Calculated properties

amorphous phase of In-Ga-Zn-O with 1:3:2 cation stoichiometry, Zn atom (neighbours O at 1.95, 1.97, 1.98 and 2.13 Å; nearest metal Ga at 2.95 Å; 2.15 Å from the defect) at interstitial H (charge +1; as a hydroxyl; nearest metals Zn at 2.2 Å, Zn at 2.4 Å, In at 2.6 Å, Zn at 2.6 Å and Ga at 2.9 Å) / HSE06 ΔSCF on r2SCAN geometries (remark: not checked against measurements; a learned potential made the glass; without the cell's charged background, about 0.2 eV higher per unit of positive charge) / core-level Zn 2p binding-energy shift (relative to its element's mean in the defect-free film): 0.34 eV
gas-phase reaction Cr(CO)5(PF3) → Cr(CO)5 + PF3 / ωB97M-V//PBE0-D3(BJ) (remark: this method missed its lab check) / Gibbs energy of reaction at 700 K and 1 bar: 35 kJ/mol
(101) surface of α-cristobalite SiO$_2$ with 4.9 Q³ silanols/nm², band of the bend of OH bonded to Hf and Si (one mode per cell) at the reacting site after the step O-HfCl3* + Me2NNH2 → O-HfCl2(NHNMe2)* + HCl (earlier: HfCl4 binds at O-H and loses Cl as HCl), simulation cell of 1.6 nm² / r2SCAN+rVV10 (remark: such values missed their lab check in r2SCAN+rVV10; the product may have lower forms) / harmonic wavenumber: 1034 cm-1
amorphous oxide of In and Ga in the atomic ratio 1:1, O atom (bonded to 2 In and 2 Ga; 3.42 Å from the defect) at interstitial H (charge +1; as a hydroxyl; nearest metals In at 2.5 Å, Ga at 2.5 Å, Ga at 2.7 Å, Ga at 3.1 Å and Ga at 3.1 Å) / LAK on r2SCAN geometries (remark: such values missed their lab check; a learned potential made the glass; includes a lasting rearrangement of the glass) / quadrupole coupling C_Q of ¹⁷O: 2.97 MHz
alpha-Al$_2$O$_3$, Cu$_\text{i}$-N$_\text{O}$ complex, charge -1, spin 1/2, about C1 symmetry, nucleus: Cu with 1 N at 1.93 Å, 3 O at 2.01 to 2.29 Å and 2 Al at 2.12 to 2.25 Å, part of the defect, 2.12 Å from the atom with the most spin / DD-PBE0 on HSE06 geometries (remark: this charge is never the stable one) / net spin on the atom (in its Voronoi cell): 0.243 electrons
monoclinic HfO2 (P21/c), Li on Hf's site, charge -3 / HSE06 (partly with r2SCAN force constants) + T-matrix (remark: not checked against measurements; the defect's scattering is probably a little low; a charged defect's resonance can depend on the cell's size; the host's anharmonic force constants fit less well than usual; rough, as an atom is too loosely held to be harmonic) / lowest resonant phonon-scattering frequency (sharp or broad, from the scattering phase shifts): 2.9 THz
P6₃mc phase of ZnO with 1.39% of its zinc atoms replaced by phosphorus (5.9×10²⁰ cm⁻³), neutral dopant in a 3m configuration, repeated periodically, cell clamped at the dopant-free r2SCAN lattice, SO coupling ignored / LAK on r2SCAN geometries (remark: not checked against measurements) / band velocity relative to the undoped band's (corrected for the array's band folding, at the Fermi surface): 0.99 / spectral weight kept by the unfolded band (at the Fermi surface): 94 % / share of the band on P (at the Fermi surface): 0.4 % / share of the band on the replaced atom before doping (at the Fermi surface): 0.6 %
nickel at the Σ11 [1$\bar{1}$0](113) symmetrical tilt grain boundary in body-centered cubic molybdenum, Mo-site substitution, solute areal density 1.01 nm⁻² / r2SCAN / shortest Ni-Mo distance: 2.42 Å / Bader charge of the Ni solute: -0.75 e / expansion normal to the boundary, relative to the clean one: -0.06 Å
aqueous [Pb(C6H4O2)2]²⁻, seesaw, singlet, ligand bound by 4 phenolic O; ligand, in any protonation state: catecholate / B3LYP-D4/C-PCM with 12 explicit outer waters / mean bond length from Pb to the ligand's phenolic O: 2.406 Å / number of hydrogen bonds donated to the outer waters: 0.00 / number of hydrogen bonds accepted from the outer waters: 8
the gas-phase protolysis In(CH3)2I + HI → In(CH3)I2 + CH4 / PBE0-D3(BJ)//ωB97X-D3(BJ) (remark: the same calculation in ωB97M-V missed its lab check on activation energies) / activation enthalpy at 298 K (from separated reactants, singlet path): 18.9 kJ/mol
aqueous oxidation of the Si-Si bond of SiH-Si under the dimer of a nine-atom cage cut from Si(100) and capped with H (a cluster model of silicon) by peracetic acid, 1 M etchant, +3 explicit H2O, multi-step oxidation / ωB97M-V/SMD//B3LYP-D4 (remark: this method missed its lab check) / gas-phase electronic part of the Gibbs energy barrier at 25 °C: 101.5 kJ/mol / continuum solvation part of the Gibbs energy barrier at 25 °C: -45.5 kJ/mol / zero-point part of the Gibbs energy barrier at 25 °C: -2.6 kJ/mol / thermal enthalpy part of the Gibbs energy barrier at 25 °C: 0.6 kJ/mol / entropic (-TΔS) part of the Gibbs energy barrier at 25 °C: 54.4 kJ/mol
pristine Ru(0001), band of the bend of CH bonded to two C and Ru (mixed with the C-C stretch of CH bonded to two C and Ru; the highest in wavenumber of 7 such; one mode per cell) at the reacting site after the step C5H5* → C5H4* + H* (earlier: Cp is adsorbed alone), simulation cell of 1.0 nm² / PBEsol (remark: not checked against measurements; the product may have lower forms) / infrared intensity (per cell, field normal to the surface): 0.0 km/mol
Mo1 Si2 (I4/mmm), interstitial tin diffusion / RPBE on r2SCAN geometries (remark: not checked against measurements) / migration barrier (within the (001) plane): 2.58 eV
cleavage of the Al–N bond by aqueous HF$_2$⁻ in the Al(NH$_2$)$_2$(NH$_3$)-NHAl(NH$_2$)$_2$(NH$_3$) cluster model of AlN, plus 3 explicit H2O, etchant conc. 1 M, route beginning with attachment of the incoming group to the metal / B3LYP-D4/C-PCM (remark: this method missed its lab check; the metal has fewer neighbors than in many solids, so may react far more easily than its film; the metal may hold too few waters; ωB97M-V's barriers on metals are below measured ones; forms with a further bridge, which can be much lower, were left out) / Gibbs energy rise at 25 °C (between the two points that set ωB97M-V's barrier): 47.4 kJ/mol
Mo substituting for Si at the Σ5 (310)[001] symmetric tilt grain boundary in fluorite CoSi2, 1.12 solute atoms per nm² / r2SCAN + Landauer transport (remark: this method missed its lab check on pure metals' clean boundaries; a lower structure may exist; may not be converged) / specific resistance added to the clean boundary's: 0.11 fΩ m² / specific resistance: 2.46 fΩ m² / mean electron reflection probability: 66.2 % / Landauer conductance per area: 0.2689 ×10¹⁵ S/m²
H$_2$O(ad) on an Ir(211) slab preloaded with 1.6 C5H4Et groups per nm², A = 1.82 nm² / r2SCAN+rVV10//rev-vdW-DF2 (remark: the same calculation in rev-vdW-DF2 missed its lab check on clean surfaces; the clean surface's cell may differ in width) / change in adsorption energy from the clean surface (positive if weaker): 0.10 eV
Cr_1 on monolayer MoTe$_2$ / PBEsol (remark: the same calculation in r2SCAN+rVV10 missed its lab check on metal adatoms; a closer site of lower spin may have been missed) / adsorption energy from the free atom (negative if bound): -1.269 eV
wurtzite GaN (P6$_3$mc), Ge$_\text{Ga}$-Fe$_\text{Ga}$ complex, total spin moment of 5 μB in the +1 charge state and 4 μB in the 0 charge state / DD-r2SCAN (remark: such values missed their lab check) / emission width at 0 K (electron capture at charge +1): 0.46 eV / emission width at 0 K (hole capture at charge 0): 0.47 eV
Pd2 Si1 (P$\bar{6}$2m), scandium diffusion by exchange with a vacancy, occupying the Pd lattice site, associated with a missing Pd atom / RPBE on r2SCAN geometries (remark: not checked against measurements; activation energies built on it missed their lab check) / migration barrier (within the (001) plane): 1.06 eV / upper bound on the migration barrier (in all three dimensions): 1.76 eV / top of the highest hop in which the guest moves (above the lowest guest-vacancy pair): 0.89 eV
β-Ga$_2$O$_3$ (C2/m), Pd$_\text{Ga}$, charge 0, spin 1/2, on the Ga site with 6 O at a mean 2.00 Å, about C1 symmetry, nucleus: Ga with 6 O at 1.89 to 2.10 Å, 3.08 Å from the atom with the most spin / PBEsol on HSE06 geometries / quadrupole coupling eQVzz/h of ⁶⁹Ga: -9.28 MHz / net spin on the atom (in its Voronoi cell): 0.001 electrons
monolayer In$_2$S$_2$Se in the α-In$_2$Se$_3$ structure with atomic sequence S–In–S–In–Se from bottom to top, polar initial geometry, 4-coordinated metal lower and 6-coordinated metal upper, then relaxed / r2SCAN+rVV10 (remark: another form is lower than the polar one) / lattice constant: 3.930 Å
w-AlN, V$_\text{N}$-Sc$_\text{Al}$ complex, lowest-energy configuration for each charge state / r2SCAN (remark: not checked against measurements) / relaxation volume (charge 0): 4.7 Å³ / slope of the formation energy with tensile biaxial strain in the (001) plane (charge 0): -172 meV/% / slope of the formation energy with tensile strain under uniaxial stress along [100] (charge 0, minimum over orientations): -99 meV/% / slope of the formation energy with tensile strain under uniaxial stress along [100] (charge 0, maximum over orientations): -43 meV/%
neutral hydrolysis of the Si-O bond of Si(CF$_3$)(OH)$_2$-OSiH$_3$ in water (cluster model of a low-k film or silane monolayer), 3 additional explicit water molecules, pure water, associative mechanism / r2SCAN-D4/SMD//B3LYP-D4 (remark: this method missed its lab check; in ωB97M-V/SMD it lies below a neighboring minimum, so is no barrier from that side) / Gibbs energy of the second transition state relative to the separated reactants (H transfer, 25 °C): 22.9 kJ/mol / Gibbs energy of the third transition state relative to the separated reactants (H transfer, 25 °C): 27.0 kJ/mol
amorphous phase of In-Ga-Zn-O with 1:2:1 cation stoichiometry, O atom (bonded to 1 In, 2 Ga and 1 Zn; 3.62 Å from the defect) at interstitial H (charge -1; as a hydroxyl; nearest metals Ga at 2.5 Å, Ga at 2.5 Å, Ga at 2.8 Å, In at 2.8 Å and In at 3.0 Å) / r2SCAN (remark: not checked against measurements; a learned potential made the glass; it may ionize in a larger cell; metals trap two of the electrons, and in HSE06 such forms are almost never as stable as charge +1; includes a lasting rearrangement of the glass; without the cell's charged background, about 0.2 eV higher per unit of positive charge; with the core hole its sign may differ) / initial-state O 1s binding-energy shift (relative to its element's mean in the defect-free film): 0.28 eV / initial-state O 1s binding-energy shift (relative to the same atom without the defect): -0.09 eV
near-interface C_O in an a-Al$_2$O$_3$/a-InGaZnO$_4$ stack, 2.8 Å deep in a-InGaZnO$_4$, measured from interface 1 / r2SCAN (remark: one site in one model; one charge is only metastable; the glass itself may hold the carrier; includes a wider rearrangement of the stack; an unsure charge correction; the same calculation in HSE06 missed its lab check) / transition level above valence band of amorphous InGaZnO4 (+6/+4): 1.93 eV
amorphous Ga-Zn oxide (Ga:Zn = 1:1), metal atom (of those within 4 Å) whose 1s level changes most at interstitial H (charge +1) / HSE06 ΔSCF on r2SCAN geometries (remark: not checked against measurements; a learned potential made the glass; some sites include a lasting rearrangement of the glass) / scatter (1σ) of the core-level Ga 2p binding-energy shift (over 18 sites where that is Ga): 0.31 eV / scatter (1σ) of the core-level Zn 2p binding-energy shift (over 14 sites where that is Zn): 0.40 eV
amorphous phase of In-Ga-Zn-O with 2:1:3 cation stoichiometry, Zn atom (bonded to 3 O; to 4 O without the defect; 1.77 Å from the defect) at an O vacancy (charge 0; the missing O was bonded to 2 In and 2 Zn; nearest metals In at 1.6 Å, Zn at 1.8 Å, In at 2.3 Å, Zn at 2.5 Å and Zn at 3.4 Å) / r2SCAN (remark: not checked against measurements; a learned potential made the glass; with the core hole its sign may differ) / initial-state Zn 1s binding-energy shift (relative to its element's mean in the defect-free film): 0.65 eV / initial-state Zn 1s binding-energy shift (relative to the same atom without the defect): 0.73 eV
Ti vacancy in a stack of amorphous HfO2 between TiN(001) electrodes, in the electrode, 4.2 Å from interface 1, coordinated by 6 N, 8.6×10¹³ cm⁻² / LAK (remark: one site in one model; only its sign was checked against measurements) / shift of the electron barrier (positive if the effective work function rises): -0.01 eV
ordered Hf$_{0.5}$Zr$_{0.5}$O$_2$ (Pc), Ti$_\text{Hf}$-F$_\text{O}$ complex, ordered phase of the alloy, minimum-energy defect configuration at each q / DD-r2SCAN (remark: not checked against measurements) / lowest principal value of the elastic dipole (positive if it expands the crystal) (charge +1, Fermi level at the valence band top): -10.7 eV / middle principal value of the elastic dipole (positive if it expands the crystal) (charge +1, Fermi level at the valence band top): -5.3 eV / highest principal value of the elastic dipole (positive if it expands the crystal) (charge +1, Fermi level at the valence band top): -1.2 eV
gaseous Nb(SiMe3)F4, name: tetrafluoro(trimethylsilyl)niobium / binary-encounter-Bethe (BEB) theory on Hartree-Fock orbitals with an ωB97M-V threshold (remark: not checked against measurements) / total electron-impact ionization cross section at 70 eV: 17.7 Å² / total electron-impact ionization cross section at 100 eV: 18.0 Å² / total electron-impact ionization cross section at 200 eV: 15.3 Å² / total electron-impact ionization cross section at 500 eV: 9.47 Å² / total electron-impact ionization cross section at 1000 eV: 5.88 Å²
O vacancy plus H close to the interface between orthorhombic-phase Hf$_{0.5}$Zr$_{0.5}$O$_2$(100) and amorphous SiO$_2$, 5.7 Å deep in a-SiO$_2$, measured from interface 1 / HSE06 (remark: one site in one model; includes a wider rearrangement of the stack; the passivant doesn't stay bonded at the defect; not checked against measurements) / binding energy (positive if bound) relative to interstitial H 2.8 Å into the amorphous SiO2 (Fermi level at the VBM of orthorhombic Hf0.5Zr0.5O2): -1.15 eV
O4 Si1 Zr1 (I4$_1$/amd), Fe$_\text{Si}$ / r2SCAN with HSE06 band edges (remark: less sure for a partly filled d or f shell; the host's gap may be too narrow; this method missed its lab check) / transition level above valence band (+2/+1): 0.69 eV / transition level below conduction band (+2/+1): 5.76 eV / transition level above valence band (+1/0): 1.66 eV / transition level below conduction band (+1/0): 4.79 eV / transition level above valence band (0/-1): 2.37 eV / transition level below conduction band (0/-1): 4.08 eV